DFT results

The point defect Y(Zn) in tetragonal YZnAsO (P4/nmm) (under the most favorable growth conditions for the defect) was studied in r2SCAN with HSE06 band edges, where its E_f(q = +1, EF = E_VBM) equals 1.71 eV, its E_f(q = 0, EF = E_VBM) equals 3.04 eV, its E_f(q = -1, EF = E_VBM) equals 4.07 eV, its E_f(q = -2, EF = E_VBM) equals 5.67 eV and its E_f(q = -3, EF = E_VBM) equals 7.33 eV.
Within DFT-HSE06, the triclinic Hg2(H4TeO6)(H6TeO6)·2H2O (10-1) surface (P-1) (H-terminated, with O (out of HO3), half a plane of H and H beneath, from the bulk band edges) is found to have an ionisation energy of 6.80 eV.
the orthorhombic Ba4Ru3O10 (021) surface (Cmce) (Ru-terminated, with Ba beneath, from the bulk band edges) was studied in DFT-r2SCAN, where its EA equals 3.13 eV.
the tetragonal Ba8Hf3Sb4O24 (112) surface (I4/mmm) (terminated by half a plane of Sb, with Ba4O12 beneath, from the bulk band edges) was studied in DFT-HSE06, where its ionisation energy equals 5.94 eV.
Within DFT-r2SCAN, the (001) surface of La3Ni3Zn (Cmcm) (ending in LaNi over La) is found to have an electron work function of 2.60 eV.
Within r2SCAN+rVV10, the (100) surface of Ba2ZnS3 (Pnma) (ending in Ba over S and S) is found to have a perpendicular relaxation of the outermost barium atoms away from the slab's central plane of -0.38 Å.
Within DFT-HSE06, the point defect W(Hf) in CdI2-type HfS2 is found to have a FWHM at room temperature of the luminescence from hole capture by a centre of charge -1 of 0.36 eV.
A statistically disordered mixed crystal of Cd0.625Sn0.375S (P63mc) was studied in r2SCAN+rVV10 (remark: The cell didn't keep the structure that is given, since its atoms moved up to 1.9 Å from their sites and it was strained by 5%, so its values are those of a distorted form), where its mean atomic volume equals 25.7 A^3/atom.
Within r2SCAN with HSE06 band edges, Ce on Ba's site in NiAs-type BaO (P63/mmc) (remark: further charges may be stable) is found to have a number of unpaired electrons in the +2 charge state of 0.00 and a number of unpaired electrons in the +1 charge state of 1.
Within DFT-r2SCAN, the tetragonal Ba4SrSn5O15 (001) surface (P4/mmm) (SnO2-terminated, with BaO, SnO2, BaO, SnO2 and SrO beneath, from the bulk band edges) is found to have an EA of 4.27 eV.
the monoclinic CsNdP4O12 (100) surface (P21) (O-terminated, with O and P beneath, from the bulk band edges) was studied in DFT-HSE06 (remark: 4f levels left out), where its EA equals 2.17 eV.
The (010) surface of ZrFe4Si2 (Pnnm) (ending in half a plane of Zr over Fe) was studied in DFT-r2SCAN, where its γ_surf equals 2.31 J m⁻².
the triclinic SrMn2(PO4)2 (100) surface (P-1) (Sr-terminated, with Mn beneath, from the bulk band edges) was studied in r2SCAN+U, where its ionisation energy equals 5.43 eV.
The point defect Mo(Ta) in hexagonal perovskite Ba5Ta4O15 (2c position, (x, y, z) = (0, 0, 0.31), growth chemical potentials minimizing the defect's E_form) was studied in r2SCAN with HSE06 band edges, where its defect formation energy E^f for a mid-gap Fermi level equals -1.14 eV.
The (101) surface of CeTeCl (Pnma) (ending in CeTe over Te) was studied in r2SCAN+rVV10, where its site-projected magnetic moment of the outermost Ce atoms equals 1.01 μ_B.
Within r2SCAN+rVV10 with HSE06 band edges, the point defect O(S) in orthorhombic HfS3 (Cmcm) (4c position, (x, y, z) = (0, 0.72, 0.25), growth chemical potentials minimizing the defect's E_form) is found to have an E_f(q = 0, EF = E_VBM) of 1.33 eV, an E_f(q = -1, EF = E_VBM) of 3.22 eV and an E_f(q = -2, EF = E_VBM) of 4.79 eV.
Within DFT-HSE06, the tetragonal Ba3P2 (110) surface (I-42d) (terminated by half a plane of P, with Ba beneath, from the bulk band edges) is found to have an ionisation energy of 3.25 eV.
Within DFT-r2SCAN, the hcp Cd (0001) surface (Cd-terminated, with Cd beneath) is found to have a γ_surf of 0.30 J m⁻². In experiments on Cd (phase not stated), the mean surface energy is 0.67 J/m² (573 K).
Within DFT-HSE06, the rhombohedral Rb4CdBr6 (10-11) surface (R-3c) (Br-terminated, with 2 Rb beneath, from the bulk band edges) is found to have an ionisation energy of 6.26 eV.
the monoclinic C3H12Li2N6O7S (11-1) surface (C2/c) (H3O-terminated, with Li beneath) was studied in r2SCAN+rVV10, where its empty surface state depth below EC equals 0.12 eV and its mean of the two principal surface stresses (tension positive) equals -0.1 N/m.
Within r2SCAN with HSE06 band edges, the point defect F(O) in trigonal MgZnO2 (P3m1) (Wyckoff position 1a (0, 0, 0.61)) is found to have an E(0/1+) - E_VBM of 3.46 eV and an E_CBM - E(0/1+) of 0.08 eV.
Within DFT-HSE06, the (100) surface of KCaBr3 (Pnma) (ending in 2 Br over K, from the bulk band edges) is found to have an ionisation energy of 8.07 eV.
Within DFT-r2SCAN, a statistically disordered mixed crystal of Ru0.733Rh0.267Al (Pm-3m) is found to have a mean atomic volume of 13.2 A^3/atom.
Within DFT-HSE06, the trigonal BaInAlF6 (11-20) surface (P3m1) (terminated by 2 F, with BaInAlF2 beneath, from the bulk band edges) is found to have an ionisation energy of 6.17 eV.
Within r2SCAN with HSE06 band edges, B on Ge's site in SrMgGe (Pnma) is found to have an E(1-/0) - E_VBM of 0.01 eV and an E_CBM - E(1-/0) of 0.38 eV.
The (11-1) surface of Cd2Si2AsP3 (C2) (ending in P over Si, from the bulk band edges) was studied in DFT-r2SCAN, where its ionisation energy equals 5.48 eV.
Diffusion of interstitial vanadium in monoclinic HfO2 (P21/c) (monoclinic, 2+ charge state, unpaired electrons: 3) was studied in DFT-HSE06, where its barrier to migration in the [1 0 1] direction equals 2.62 eV.
Within r2SCAN with HSE06 band edges, monoclinic PdP2 (C2/c) is found to have a p-type doping limit above the VBM of -1.15 eV and an n-type Fermi-level limit below the conduction band edge of -1.01 eV.
Within r2SCAN with HSE06 band edges, the point defect K(Ba) in monoclinic Ba2ZnSi2O7 (C2/c) (remark: further charges may be stable) is found to have a luminescence band width at room temperature for capture of an electron by the defect with charge 0 of 0.68 eV.
Within DFT-r2SCAN, the orthorhombic YVB4 (100) surface (Pbam) (terminated by B (out of YVB2), with B, YVB (out of YVB2) and B beneath) is found to have an electron work function of 4.39 eV.
Fe2Te (P-3m1) was studied in r2SCAN+rVV10, where its site-resolved magnetic moment (Te) equals 0.04 μ_B.
N on Se's site in AgCuHgSiSe4 (I-4) was studied in r2SCAN with HSE06 band edges, where its number of unpaired electrons in the 0 charge state equals 1 and its number of unpaired electrons in the -1 charge state equals 0.00.